Calculated properties

## Zr3TiSe8 (P-43m)
HSE results
theoretical band gap: 1.04 eV

## VGe2 (P6222), -2% biaxial strain in the (0001) plane
MGGAC results
theoretical band gap: 0.00 eV

## MgZn3STe3 (Amm2), -2% uniaxial strain along [100]
TASK results
theoretical band gap: 1.68 eV

## Sr3ZnO4 (No. 38), at the lattice parameters of Ba3ZnO4
GW (G₀W₀@r2SCAN) results
theoretical band gap: 3.00 eV

## Zn3S2Se (No. 186), at a pressure of 2 GPa
HSE results
theoretical band gap: 2.96 eV

## Y2N3 (No. 164)
OFR2 results
theoretical band gap: 0.00 eV

## Sr3Sb2O8 (No. 166)
PBE0 results
theoretical band gap: 5.18 eV

## Hf2RuPdP2 (No. 43)
r2SCAN-L results
theoretical band gap: 0.91 eV

## Fe5Pt4Ni (No. 123), +1.5% [001] uniaxial strain
HSE12s results
theoretical band gap: 0.00 eV

## C3H5F5NNb (No. 33)
rVV10 results
theoretical band gap: 4.50 eV

## In6P4AsSb (No. 156), under biaxial strain of -3% in the (0001) plane, other dimensions fixed
rMS-RPBEl results
theoretical band gap: 0.00 eV

## AcLaTl2Te3Se (No. 12), -0.5% isotropic strain within the (001) plane
GGA-PBEsol results
theoretical band gap: 1.02 eV

## K2SnHfSe4 (No. 10), P2/m-ordered, unlike-pair fraction 46%
rSCAN results
theoretical band gap: 0.22 eV

## sinoite (disilicon dinitride oxide)
M08-HX results
theoretical band gap: 8.27 eV

## Na5InF8 (No. 12)
HSE results
theoretical band gap: 6.71 eV

## ordered Cd0.125Hg0.375Mg0.5S0.25Se0.75 (No. 8), +2% [010] uniaxial strain
HSE results
theoretical band gap: 1.14 eV